Relaxed structures from a DFT study of these cases:
- the reaction Cu* + Cl* + H2O(g) → Cu(OH)* + HCl(g) at a top Cu atom (originally bonded to 3 Cl) on CuCl(110)
- the reaction Cu(OH)* → Cu vacancy + Cu(OH)(g) at a top Cu atom (originally bonded to 3 Cl) on CuCl(110)
- the reaction Cu* + Cl* → Cu vacancy + CuCl(g) at a top Cu atom (originally bonded to 3 Cl) on CuCl(110)
- the reaction Cu* + Cl* + H2O(g) → Cu vacancy + Cu(OH)(g) + HCl(g) at a top Cu atom (originally bonded to 3 Cl) on CuCl(110)
- the etch reaction CuCl(s) + H2O(g) → Cu(OH)(g) + HCl(g) of bulk CuCl (F-43m)
- a top Cu atom (originally bonded to 3 Cl) carrying 1 OH (the surface has 1 Cl fewer) on CuCl(110)

They can include metastable forms and reference structures, such as a clean host or a free molecule. Learned potentials proposed many of the starting structures, and made any amorphous part.

A slab (39 Cl, 40 Cu, 1 H and 1 O atoms), relaxed in r2SCAN+rVV10 with the first 32 atoms held:
81
Lattice="13.0353 0 0 -4.3451 12.2898 0 0 0 27.5" pbc="T T F"
Cl 12.092 0.632 6
Cl 7.573 3.756 6.148
Cl -0.889 9.803 6.06
Cl 0.627 3.82 6.333
Cl 3.107 6.953 6.313
Cl 5.099 0.715 6.448
Cl 9.608 7.147 6.45
Cl 5.309 10.296 6.463
Cu 8.016 5.711 7.099
Cu 1.366 5.764 7.077
Cu 10.294 0.225 7.222
Cu 11.758 2.483 7.181
Cu 5.871 2.699 7.224
Cu 3.611 8.974 7.188
Cu -2.691 9.455 7.328
Cu -1.094 11.67 7.266
Cu 2.145 3.43 7.918
Cu 6.045 8.844 7.964
Cu 6.531 0.424 8.143
Cu -1.965 7.074 8.071
Cl 1.945 0.923 8.221
Cl 4.275 4.064 8.2
Cu 4.342 6.754 8.201
Cu 12.612 0.35 8.257
Cu 8.169 3.28 8.26
Cl 10.572 4.003 8.264
Cu -0.366 9.421 8.283
Cl 8.449 10.142 8.255
Cl 1.986 10.181 8.281
Cl 8.697 0.835 8.622
Cl 6.624 6.789 8.587
Cl 0.17 7.002 8.607
Cu 11.807 2.799 9.714
Cu 5.536 2.957 9.746
Cu 3.296 9.052 9.739
Cu -1.254 12.134 9.842
Cu -3.19 9.342 9.851
Cl 0.993 3.747 10.041
Cl 5.434 9.916 10.131
Cl 5.313 0.71 10.196
Cl 9.868 6.977 10.186
Cl 3.239 6.847 10.269
Cl 11.873 0.64 10.381
Cl 7.612 3.781 10.379
Cl -1.033 9.935 10.403
Cu 1.096 5.935 10.719
Cu 7.872 6.043 10.747
Cu 5.312 12.12 10.718
Cl 2.231 0.815 11.904
Cl 4.424 3.714 11.89
Cl 11.093 3.873 11.916
Cl 2.277 10.024 11.931
Cu 2.096 3.67 12.045
Cl 8.646 9.959 11.953
Cl 6.328 6.963 12.188
Cu 6.285 9.448 12.18
Cu 6.117 0.098 12.266
Cl 8.444 0.845 12.32
Cu 10.528 6.257 12.282
Cl -0.171 7.06 12.264
Cu 3.896 5.815 12.38
Cu 0.174 0.236 12.451
Cu 9.031 4.038 12.542
Cu 0.184 9.615 12.561
Cu 8.181 6.359 13.235
Cu 3.94 9.346 13.249
Cu 5.377 11.574 13.236
Cu -0.632 11.95 13.245
Cu -0.588 2.561 13.314
Cu 1.499 5.839 13.255
Cu 9.721 8.548 13.266
Cu 6.122 2.811 13.376
O 7.507 4.14 13.671
Cl 11.677 0.603 14.003
Cl 3.194 7.178 13.995
Cl -1.426 9.976 14.027
Cl 1.116 3.767 14.094
Cl 5.314 0.936 14.209
Cl 5.782 9.735 14.427
Cl 9.933 6.747 14.535
H 7.808 4.023 14.579

A slab (39 Cl, 40 Cu, 1 H and 1 O atoms), relaxed in r2SCAN+rVV10 with the first 32 atoms held:
81
Lattice="13.0353 0 0 -4.3451 12.2898 0 0 0 27.5" pbc="T T F"
Cl 12.092 0.632 6
Cl 7.573 3.756 6.148
Cl -0.889 9.803 6.06
Cl 0.627 3.82 6.333
Cl 3.107 6.953 6.313
Cl 5.099 0.715 6.448
Cl 9.608 7.147 6.45
Cl 5.309 10.296 6.463
Cu 8.016 5.711 7.099
Cu 1.366 5.764 7.077
Cu 10.294 0.225 7.222
Cu 11.758 2.483 7.181
Cu 5.871 2.699 7.224
Cu 3.611 8.974 7.188
Cu -2.691 9.455 7.328
Cu -1.094 11.67 7.266
Cu 2.145 3.43 7.918
Cu 6.045 8.844 7.964
Cu 6.531 0.424 8.143
Cu -1.965 7.074 8.071
Cl 1.945 0.923 8.221
Cl 4.275 4.064 8.2
Cu 4.342 6.754 8.201
Cu 12.612 0.35 8.257
Cu 8.169 3.28 8.26
Cl 10.572 4.003 8.264
Cu -0.366 9.421 8.283
Cl 8.449 10.142 8.255
Cl 1.986 10.181 8.281
Cl 8.697 0.835 8.622
Cl 6.624 6.789 8.587
Cl 0.17 7.002 8.607
Cu 11.753 2.775 9.716
Cu 3.27 8.934 9.7
Cu 5.422 2.892 9.76
Cu -1.162 12.201 9.828
Cu -3.195 9.375 9.871
Cl 0.935 3.738 10.015
Cl 5.395 9.921 10.106
Cl 5.369 0.66 10.241
Cl 9.871 6.995 10.168
Cl 3.299 6.753 10.302
Cl 11.836 0.632 10.375
Cl 7.542 3.839 10.351
Cl -1.04 9.977 10.403
Cu 1.16 5.932 10.695
Cu 5.233 12.091 10.732
Cu 7.859 6.108 10.766
O 4.394 3.474 11.598
H 3.902 2.668 11.822
Cl 2.203 0.915 11.92
Cl 10.958 3.882 11.915
Cl 2.363 9.848 11.95
Cl 8.619 10.032 11.943
Cu 1.403 3.333 12.149
Cl -0.146 7.035 12.239
Cl 6.385 7.08 12.197
Cu 6.215 9.519 12.177
Cl 8.393 0.849 12.304
Cu 10.528 6.309 12.253
Cu 0.109 0.287 12.384
Cu 8.8 4.128 12.394
Cu 3.643 5.004 12.421
Cu 1.809 12.02 12.451
Cu 0.246 9.758 12.57
Cu 5.772 3.591 12.921
Cu 1.28 5.599 13.214
Cu 9.724 8.618 13.222
Cu 3.871 8.686 13.233
Cu -0.829 2.577 13.283
Cu 8.214 6.488 13.284
Cu 5.477 11.745 13.254
Cu -0.581 11.987 13.397
Cl 5.27 1.192 13.92
Cl 3.264 6.603 13.872
Cl -1.435 10.034 13.984
Cl 11.737 0.559 14.092
Cl 7.43 4.194 14.135
Cl 0.931 3.642 14.301
Cl 5.483 9.791 14.323
Cl 10.058 6.827 14.48

A molecule (1 Cu, 1 H and 1 O atoms), relaxed in r2SCAN+rVV10:
3
pbc="F F F"
Cu 0.048 -1.125 0.642
O 0.054 0.146 -0.551
H -0.102 0.979 -0.091
